Calculated properties

DFT (r2SCAN) predicts that tetragonal SrIr2GeSi [I4mm] has a ħω_p of 4.07 eV, a r.m.s. Fermi speed of 7.03 ×10⁵ m/s, a figure of merit ρ0λ of 21.5 ×10⁻¹⁶ Ω m², an ωp,min of 3.57 eV, a largest principal plasma frequency of 4.91 eV and a resistivity–mean free path product along the best axis of 16.4 ×10⁻¹⁶ Ω m². DFT (r2SCAN) gives La2Mg4RhPd [Amm2] a lightness (L*) of 81, an a* value of -2, a CIELAB yellow-blue coordinate b* of 5 and a CIELAB chroma C* of 5. DFT (r2SCAN) gives Ti2RhGa [P4/mmm] a lightness (L*) of 79, an a* value of -1, a CIELAB yellow-blue coordinate b* of 4 and a CIELAB chroma C* of 4. DFT (r2SCAN) predicts that cubic NiGa2 [Fm-3m] has a modulus of rigidity of 44.0 GPa, a Young's modulus (Y) of 118 GPa, a lateral contraction ratio ν of 0.34, a density of 7.39 g/cm3, a bulk modulus of 123 GPa and an elastic anisotropy (universal index) of 0.10. DFT (r2SCAN) predicts that orthorhombic Nb3Mn [Immm] has a lightness (L*) of 84, an a* value of 1, a CIELAB yellow-blue coordinate b* of 5 and a CIELAB chroma C* of 5. DFT (r2SCAN) gives orthorhombic Ag14InSb [Amm2] a ΔHf of 0.03 eV per atom. DFT (r2SCAN) gives tetragonal Ni15GaSb4 [P4/mmm] a Ni 3d PDOS at EF (states/eV/Ni atom) of 0.69, a Ga 4s PDOS at EF (states/eV/Ga atom) of 0.018, a Ga 4p PDOS at EF (states/eV/Ga atom) of 0.11, a Sb 5s PDOS at EF (states/eV/Sb atom) of 0.019 and a Sb 5p PDOS at EF (states/eV/Sb atom) of 0.46. DFT (r2SCAN) predicts that tetragonal Ca2AgZn7 [P-4m2] has a second-order elastic constant C11 of 72.0 GPa, a second-order elastic constant C12 of 47.4 GPa, a second-order elastic constant C13 of 61.8 GPa, a second-order elastic constant C33 of 82.5 GPa, a second-order elastic constant C44 of 25.9 GPa and a second-order elastic constant C66 of 26.2 GPa. r2SCAN+rVV10 predicts that CsLiCeS3 [P21/m] has a barycentre of the filled part of the S 3p band referenced to the valence band edge Ev of -1.17 eV. r2SCAN+U predicts that cubic Ra2MnPuO6 [Fm-3m] has a 2p-projected electron count per O site in the occupied bands of 5.0 and a barycentre of the filled part of the O 2p band referenced to the valence band edge Ev of -2.59 eV. DFT (r2SCAN) gives La2Hf2O5Se2 [I4/mmm] a second-order elastic constant C11 of 226 GPa, a second-order elastic constant C12 of 71.7 GPa, a second-order elastic constant C13 of 76.6 GPa, a second-order elastic constant C33 of 138 GPa, a second-order elastic constant C44 of 38.6 GPa and a second-order elastic constant C66 of 92.7 GPa. r2SCAN+rVV10 predicts that orthorhombic RbGa3I4 [Cmmm] has a 4p-projected electron count per Rb site in the occupied bands of 6.0, a barycentre of the filled part of the Rb 4p band referenced to the valence band edge Ev of -10.65 eV, a 4s-projected electron count per Ga site in the occupied bands of 2.0, a barycentre of the filled part of the Ga 4s band referenced to the valence band edge Ev of -3.73 eV, a 4p-projected electron count per Ga site in the occupied bands of 1.0 and a 5p-projected electron count per I site in the occupied bands of 5.3. DFT (r2SCAN) predicts that Zr2Ti2BiAs [I4mm] has an absolute local spin moment on Ti including SOC of 0.34 μ_B. r2SCAN+rVV10 gives monoclinic Ca6P2NBr3 [C2/m] an average Bader volume of Ca of 14.1 Å3, an average Bader volume of P of 37.2 Å3, an average Bader volume of N of 23.2 Å3 and an average Bader volume of Br of 37.2 Å3. hybrid DFT (HSE06) predicts that KLiSeO3·2H2O [P1] has a calculated min. direct gap of 6.44 eV and a calculated band-gap energy (incl. SOC) of 6.08 eV. DFT (r2SCAN) predicts that monoclinic BaAg3Ga2 [C2/m] has an average Bader volume of Ba of 28.5 Å3, an average Bader volume of Ag of 21.6 Å3 and an average Bader volume of Ga of 21.5 Å3.